{"formula": "monoclinic As4Se3Te3", "sg": "Cm", "case": "(100) plane strained biaxially by -3%, remaining dimensions unchanged", "xc": "r²SCAN+D3(BJ)", "E_strain [meV/atom]": 18.88, "mean biaxial stress (tension positive) [GPa]": -4.267}
{"formula": "orthorhombic zirconium molybdate", "case": "uniaxially strained by -1% along [010]", "xc": "PET-OMAD-S (machine-learned potential)", "E_strain [meV/atom]": 0.221, "uniaxial normal stress (compression negative) [GPa]": -0.406}
{"formula": "SrPb3S4", "sg": "R-3m", "case": "+1% uniaxial strain along [1-100]", "xc": "r²SCAN+rVV10", "E_strain [meV/atom]": 0.540, "uniaxial normal stress (compression negative) [GPa]": 0.654}
{"formula": "GaBP2", "sg": "P-4m2", "case": "+1% uniaxial strain along [001], other dimensions held", "xc": "optPBE-vdW", "E_strain [meV/atom]": 1.029, "uniaxial normal stress (compression negative) [GPa]": 2.093}
{"formula": "Al2BP3", "sg": "P3m1", "case": "+2% uniaxial strain along [0001]", "xc": "DFT-PBEsol", "E_strain [meV/atom]": 4.435, "uniaxial normal stress (compression negative) [GPa]": 4.136}
{"formula": "rhombohedral CdGa4P4Se", "sg": "R3m", "case": "strained +5.4% in shear between [1-100] and [11-20]", "xc": "r²SCAN+D3(BJ)-ATM", "E_strain [meV/atom]": 9.905, "shear stress τ [GPa]": 2.743}
{"formula": "beta-PbO2", "sg": "P42/mnm", "case": "+1.5% biaxial strain in the (110) plane", "xc": "B3LYP", "E_strain [meV/atom]": 6.132, "mean biaxial stress (tension positive) [GPa]": 4.580}
{"formula": "rhombohedral MgZn3S2Se2", "sg": "R3m", "case": "uniaxially strained by +0.5% along [0001]", "xc": "r²SCAN+D3(BJ)", "E_strain [meV/atom]": 0.181, "uniaxial normal stress (compression negative) [GPa]": 0.538}
{"formula": "tetragonal Ag2TeI4", "sg": "I4/m", "case": "biaxial ε∥ = +0.8%, (100) plane", "xc": "GFN1-xTB (tight binding)", "E_strain [meV/atom]": 0.453, "mean biaxial stress (tension positive) [GPa]": 0.245}
{"formula": "zinc-blende gallium nitride", "case": "strained +3.6% in shear between [110] and [001]", "xc": "SevenNet-0+D3(BJ) (machine-learned potential)", "E_strain [meV/atom]": 5.894, "shear stress τ [GPa]": 4.564}
{"formula": "rock-salt magnesium selenide", "case": "biaxial ε∥ = +1.5%, (110) plane", "xc": "DFT-r2SCAN", "E_strain [meV/atom]": 4.031, "mean biaxial stress (tension positive) [GPa]": 2.101}
{"formula": "trigonal In4Ga2As3Sb3", "sg": "P3m1", "case": "uniaxially strained by -1% along [1-100]", "xc": "DFT-PBEsol", "E_strain [meV/atom]": 0.603, "uniaxial normal stress (compression negative) [GPa]": -0.650}
{"formula": "hexagonal potassium phosphide", "sg": "P6_3/mmc", "case": "(0001) plane strained biaxially by +3.6%, remaining dimensions unchanged", "xc": "DFT-r2SCAN", "remark": "doubtful", "E_strain [meV/atom]": 10.62}
{"formula": "monoclinic InGa3P2Sb2", "sg": "Pm", "case": "uniaxially strained by -1.5% along [100]", "xc": "DFT-HSE06", "E_strain [meV/atom]": 2.275, "uniaxial normal stress (compression negative) [GPa]": -1.903}
{"formula": "trigonal SnGeSi", "sg": "P3m1", "case": "biaxial ε∥ = +1%, (0001) plane", "xc": "GFN1-xTB (tight binding)", "E_strain [meV/atom]": 1.704, "mean biaxial stress (tension positive) [GPa]": 1.090}
{"formula": "orthorhombic Al2PAs", "sg": "Pmc2_1", "case": "uniaxially strained by +1.5% along [100]", "xc": "PET-OMat-S (machine-learned potential)", "E_strain [meV/atom]": 1.729, "uniaxial normal stress (compression negative) [GPa]": 1.661}
{"formula": "periclase (magnesium oxide)", "case": "uniaxially strained by +0.5% along [111]", "xc": "WC", "E_strain [meV/atom]": 0.246, "uniaxial normal stress (compression negative) [GPa]": 1.677}
{"formula": "GaAlB2N4", "sg": "Pm", "case": "+3% biaxial strain in the (010) plane, other dimensions held", "xc": "r²SCAN-L", "E_strain [meV/atom]": 30.83, "mean biaxial stress (tension positive) [GPa]": 18.91}
{"formula": "rhombohedral Al4P3As", "sg": "R3m", "case": "biaxial ε∥ = -1.5%, (0001) plane", "xc": "PET-OMat-S (machine-learned potential)", "E_strain [meV/atom]": 5.426, "mean biaxial stress (tension positive) [GPa]": -2.749}
{"formula": "tetragonal Sr3Sc2O6", "sg": "I4/mmm", "case": "biaxial ε∥ = -2.4%, (001) plane", "xc": "rigid-ion Morse (force field)", "E_strain [meV/atom]": 17.41, "mean biaxial stress (tension positive) [GPa]": -7.901}
{"formula": "rhombohedral Sn7Si", "sg": "R3m", "case": "biaxial ε∥ = +1.5%, (11-20) plane", "xc": "GFN1-xTB (tight binding)", "E_strain [meV/atom]": 3.995, "mean biaxial stress (tension positive) [GPa]": 1.346}
{"formula": "monoclinic Mg2CdZnO4", "sg": "Cm", "case": "(001) plane strained biaxially by +1%, remaining dimensions unchanged", "xc": "MACE-MPA-0+D3(BJ) (machine-learned potential)", "E_strain [meV/atom]": 1.876, "mean biaxial stress (tension positive) [GPa]": 2.254}
{"formula": "2H-tungsten disulfide", "case": "biaxial ε∥ = -2%, (0001) plane", "xc": "vdW-DF3-opt1", "E_strain [meV/atom]": 14.33, "mean biaxial stress (tension positive) [GPa]": -6.399}
{"formula": "IrSb3", "sg": "Im-3", "case": "-2.4% biaxial strain in the (111) plane, other dimensions held", "xc": "DFT-PBEsol", "E_strain [meV/atom]": 24.58, "mean biaxial stress (tension positive) [GPa]": -6.959}